Simulation summary

| compound | space group | functional | energy of formation [eV per atom] |
|---|---|---|---|
| BaPb3V2O8 | Amm2 | DFT (PBEsol) | -1.94 |